Calculated properties

HSE run on CuMn2NbO6 [R3] finished: calculated band gap = 1.75 eV
GGA-PBEsol run on Mg4MnPd5 [P4/mmm] (remark: not the ground state) finished: lowest Γ-point phonon frequency excluding acoustic modes (imaginary reported as negative) = 56.75 cm⁻¹
r²SCAN run on ZrTa6C7 [C2/m] finished: lattice constant a = 13.86 Å, length of lattice vector b = 3.179 Å, cell parameter along the c axis = 7.796 Å, crystal density = 13.14 g/cm3, avg. NN distance r_NN = 2.227 Å, lattice parameter β (conventional cell) = 112.0 °
HSE run on Cs2Hg2Te3 [C2/m], +3% [100]/[010] shear strain finished: avg. NN distance r_NN = 3.083 Å, minimum first-shell distance around Te = 2.823 Å, distance from Te to its farthest first-shell neighbor = 3.044 Å
r²SCAN+D3(BJ) run on Nb2VReS8 [Imm2] finished: lowest Γ-point phonon frequency excluding acoustic modes (imaginary reported as negative) = -118.2 cm⁻¹
PET-MAD-S 1.6 (machine-learned potential) run on Mg2PSb3 [Cmc21] finished: polycrystalline shear modulus in the Voigt-Reuss-Hill approximation = 10.24 GPa, E_VRH = 27.97 GPa, Poisson's ratio (Hill) = 0.365, longitudinal wave speed c_L in a polycrystal = 3.483 km/s, isotropic aggregate V_S = 1.605 km/s, Θ_D (elastic) = 171.4 K
HSE run on PtAg2CuIn2 [P3m1] (remark: doubtful: it includes the strain energy of another functional's geometry) finished: formation energy from the elements = -0.20 eV per atom
PET-OMAD-S (machine-learned potential) run on Bi2Ir2O7 [Fd-3m], -0.75% equibiaxial strain in (111) finished: E_strained − E_unstrained = 1.500 meV per atom, direction-averaged in-plane stress σ_ip (positive for tension) = -2.594 GPa
HSE run on Rh2CoNiAl4 [R-3m] finished: calculated band gap = 0.00 eV
HISS run on URu2Si2 [I4/mmm] (remark: not the ground state) finished: density of electronic states g(E) within roughly 0.2 eV on either side of the Fermi level = 0.297 states/eV per atom, DOS spin polarization near E_F = 3.49 %, max. atomic spin moment m_s = 1.989 Bohr magnetons; vs experimental value: ordered moment 0.03 μB (for U, approximate saturation moment)
Stillinger-Weber (force field) run on Cd2Zn2SSe3 [P3m1] finished: polycrystalline shear modulus in the Voigt-Reuss-Hill approximation = 33.60 GPa, E_VRH = 85.77 GPa, elastic modulus C11 = 115.7 GPa, elastic modulus C12 = 42.87 GPa, elastic modulus C13 = 37.00 GPa, elastic modulus C33 = 110.7 GPa
r²SCAN run on scheelite-type ZrGeO4, biaxially strained by -1.5% in the (001) plane, cell otherwise fixed finished: E_strained − E_unstrained = 9.744 meV per atom, direction-averaged in-plane stress σ_ip (positive for tension) = -9.592 GPa
PET-OMat-S (machine-learned potential) run on Hg2Zn4SeTe5 [P3m1] finished: formation energy from the elements = -0.37 eV per atom
PET-MAD-S 1.6 (machine-learned potential) run on ScIr2Al [Fm-3m] finished: mean atomic volume = 15.1 Å³ per atom
GGA-PBEsol run on CsScMnCl6 [P312], same cell size and shape as CsScMnBr6 finished: total magnetic moment per atom = 0.56 μB/atom
GGA-PBEsol run on HfFeAs [P-62m], same cell size and shape as NbFeAs finished: elastic modulus C33 = 388.0 GPa, elastic modulus C44 = 147.6 GPa, Poisson's ratio (Hill) = 0.300, longitudinal wave speed c_L in a polycrystal = 5.717 km/s, isotropic aggregate V_S = 3.054 km/s, Θ_D (elastic) = 424.5 K
GGA-PBEsol run on Sn3Zn2Te5 [R-3m] finished: formation energy from the elements = -0.23 eV per atom
LAK run on 15R-ZnS [R3m] (remark: doubtful: it includes the strain energy of another functional's geometry) finished: formation energy from the elements = -1.12 eV per atom; vs experimental value: ZnS (sphalerite, F-43m): formation enthalpy -206 kJ/mol (298 K)
HSEsol run on RbKOsO2F4 [Cm], at 16 GPa finished: calculated band gap = 3.07 eV
r²SCAN run on HfTiCr4 [Pmma], -1.5% strain applied along the [100] axis finished: lattice constant a = 4.839 Å, length of lattice vector b = 4.922 Å, cell parameter along the c axis = 6.989 Å, crystal density = 8.666 g/cm3, avg. NN distance r_NN = 2.565 Å, minimum first-shell distance around Hf = 2.861 Å
HSE06+D3(BJ) run on CCl3F3Sn [C2/m] (remark: doubtful: it includes the strain energy of another functional's geometry) finished: formation energy from the elements = -1.33 eV per atom
r²SCAN run on BaIr2BAs [I4mm], +3.6% [110]/[001] shear strain finished: density of electronic states g(E) within roughly 0.2 eV on either side of the Fermi level = 0.274 states/eV per atom, E_strained − E_unstrained = 3.131 meV per atom, τ_shear = 1.429 GPa
SCAN+rVV10 run on Mn2AgAl3 [P4/mmm], -1.5% uniaxial strain along [001] finished: density of electronic states g(E) within roughly 0.2 eV on either side of the Fermi level = 0.434 states/eV per atom, DOS spin polarization near E_F = -23.54 %, max. atomic spin moment m_s = 2.569 Bohr magnetons
GGA-PBEsol run on Hf2Ti2Cr3N7 [R3m], at 12 GPa finished: density of electronic states g(E) within roughly 0.4 eV on either side of the Fermi level = 0.332 states/eV per atom, DOS spin polarization near E_F = -16.14 %, max. atomic spin moment m_s = 2.086 Bohr magnetons